First-principles data

crystal & symmetry & case & theory & remark & result \\
\hline
SrPd2Al3 & P6/mmm & - & DFT (LDA) & - & cell volume per atom 18.1 Å3/atom \\
GaB3N2P2 & Imm2 & - & PBEsol+D3(BJ) & - & directionally averaged hole effective mass (harmonic mean) 1.328 mₑ \\
C2SbO3 & C2/m & - & OFR2 & - & directionally averaged hole effective mass (harmonic mean) 0.743 mₑ \\
NiAs-type titanium monoselenide & - & (11-20) biaxial strain, ε = -1% & DFT (LDA) & - & lowest optical phonon frequency at Γ (imaginary shown as negative) 182.7 cm^-1 \\
Al2ScPd2 & C2/m & in the unit cell of Mg2ScPd2 & DFT-PBEsol & - & average nearest-neighbor distance ⟨dNN⟩ 2.705 Å; avg. NN distance at the Al site (14 neighbors) 3.031 Å \\
SrHfAs2O8 & P-3m1 & - & DFT-r2SCAN & - & lowest optical phonon frequency at Γ (imaginary shown as negative) -60.05 cm^-1; average electronic part of the relative permittivity 3.105; long-wavelength refractive index n∞ averaged over polarisation directions 1.762; linear birefringence (e-ray index minus o-ray index) -0.007 \\
In2Al3P4Sb & R3m & -1% biaxial strain in the (11-20) plane & DFT-HSE06 & - & calculated minimum direct energy gap 1.295 eV; energy relative to the unstrained structure 2.290 meV/atom; mean biaxial stress (tension positive) -1.526 GPa \\
NbV3Fe4Sb4 & P-43m & - & PET-OMat-S (machine-learned potential) & - & polycrystalline transverse sound velocity 2.832 km/s; Debye temperature from elastic wave velocities 369.0 K \\
Ba4Se3Te & Pmmm & - & DFT-PBEsol & without LO-TO splitting & maximum zone-center phonon frequency (no LO-TO splitting) 134 cm^-1 \\
Cu6InSn & P-6m2 & - & MACE-MPA-0 (machine-learned potential) & - & G_Hill 34.39 GPa; isotropic Young's modulus in the Voigt–Reuss–Hill (VRH) scheme 93.06 GPa; c11 141.0 GPa; c12 84.32 GPa; c13 82.89 GPa; c33 172.2 GPa \\
YFeSi & P4/nmm & - & revTPSS & doubtful: it includes the strain energy of another functional's geometry & E_f -0.69 eV per atom \\
GaScGe2O7 & C2 & - & r2SCANh & - & calculated minimum direct energy gap 5.143 eV \\